First-principles data

HSE06-D3(BJ)//r2SCAN+rVV10 predicts that a neutral Si atom on Ga's site in bare (111)B face of GaAs reconstructed with 2×2 periodicity (1.66 nm² simulation cell) (remark: r2SCAN+rVV10 missed its lab check) has a segregation energy from the sixth atomic layer to the fourth atomic layer (negative if favourable) of 0.00 eV.